When tetragonal (P42/nmc) Hf0.5Zr0.5O2 (clamped to the polar phase's (011) plane at 0% biaxial strain, in its own lowest orientation, one quasi-random Hf16Zr16O64 cell) is calculated with r2SCAN+rVV10, the mean Hf bond length is 2.134 Å.
When perovskite SrHfO3 with 1 Bi for Sr and 1 K for Sr in 8 formula units (lowest arrangement found, stress-free, space group Pm) is calculated with r2SCAN+rVV10 (remark: not checked against measurements), the mean hafnium–ligand distance is 2.078 Å, the smallest nearest-neighbor distance around Hf is 2.031 Å, the effective coordination number (ECoN) of Hf is 6, the maximum displacement d_max of Hf from its ideal site is 0.05 Å and the maximum displacement d_max of O from its ideal site is 0.52 Å.